Calculated properties

Formula, Space group, Theory, Result
La3MgC, No. 12, r2SCAN, C46 0.5 GPa
Y6Ir2In, No. 71, r2SCAN, absorption cross section per unit volume of a small sphere in water from 400 to 700 nm 18 μm²/μm³; absorption cross section per unit volume of a small sphere in water from 700 to 1350 nm 5.3 μm²/μm³
CaLaInSn, No. 47, r2SCAN, ω_p 3.64 eV; square root of the mean-square Fermi velocity 5.81 ×10⁵ m/s; figure of merit ρ_0λ 22.8 ×10⁻¹⁶ Ω m²; plasma frequency along the direction where it is lowest 3.50 eV; largest principal plasma frequency 3.77 eV; product of resistivity and electron mean free path along the most favourable axis 21.7 ×10⁻¹⁶ Ω m²
Y2RuGa3, P63/mmc, r2SCAN, principal component of the electric field gradient at the gallium site -8.93 ×10²¹ V/m²; EFG asymmetry (Ga) 0.15; Ga quadrupolar coupling magnitude 36.9 MHz; highest Ga NQR frequency 18.5 MHz
Ba2Cu2Cm2Ti2O11, No. 123, r2SCAN, n-type DOS effective mass 2.2 m₀; CB effective density of states at room temperature 8.3e+19 per cm³; energy offset of the next same-spin conduction band 0.00 eV; hole effective mass 3.1 m₀; density of states effective mass of holes 4.2 m₀; effective DOS N_v (T = 300 K) 2.2e+20 per cm³
Rh2AuAl8, C2/m, r2SCAN, principal component of the electric field gradient at the rhodium site -1.41 ×10²¹ V/m²; EFG asymmetry (Rh) 0.87
LaNi2Al, No. 59, r2SCAN, elastic shear modulus 22.0 GPa; Young's modulus E 60.7 GPa; lateral contraction ratio ν 0.38; volumetric mass density 6.36 g cm⁻³; bulk modulus B 83.0 GPa; A_U 7.6
YSc2Se3, No. 71, r2SCAN, Fermi-level DOS projected onto Y 4d orbitals (per eV per Y atom) 0.81; Fermi-level DOS projected onto Sc 3d orbitals (per eV per Sc atom) 1.02; Fermi-level DOS projected onto Se 4p orbitals (per eV per Se atom) 0.067
ThCr2Si2-type SrPd2Sb2, -, r2SCAN, mean Bader charge on strontium atoms 1.44 e; mean Bader charge on palladium atoms -0.56 e; mean Bader charge on antimony atoms -0.16 e
Ba2Ga2Al3, No. 12, r2SCAN, Fermi-level DOS projected onto Ba 5d orbitals (per eV per Ba atom) 0.46; Fermi-level DOS projected onto Ga 4s orbitals (per eV per Ga atom) 0.023; Fermi-level DOS projected onto Ga 4p orbitals (per eV per Ga atom) 0.38; Fermi-level DOS projected onto Al 3p orbitals (per eV per Al atom) 0.29
Ti2Ge3Si, C2221, r2SCAN, density of electronic states at ε_F 0.35 per eV per atom
CaAuZnGa2, No. 44, r2SCAN, mean Bader charge on calcium atoms 1.44 e; mean Bader charge on gold atoms -1.26 e; mean Bader charge on zinc atoms 0.11 e; mean Bader charge on gallium atoms -0.15 e
Fe5Ni6Ga, Immm, r2SCAN, density of electronic states at ε_F 0.56 per eV per atom
Pd2InTe, No. 14, r2SCAN, occupation n_5s per Te atom 1.8; occupied Te 5s band center relative to the Fermi level -11.85 eV; occupation n_5p per Te atom 4.1; occupied Te 5p band center relative to the Fermi level -3.66 eV
Ta4MoS8, No. 164, r²SCAN+rVV10, mean Bader charge on tantalum atoms 1.73 e; mean Bader charge on molybdenum atoms 1.03 e; mean Bader charge on sulfur atoms -1.00 e
Sr2Mg5Ga3, No. 115, r2SCAN, Fermi-level DOS projected onto Sr 4d orbitals (per eV per Sr atom) 0.61; Fermi-level DOS projected onto Ga 4s orbitals (per eV per Ga atom) 0.031; Fermi-level DOS projected onto Ga 4p orbitals (per eV per Ga atom) 0.41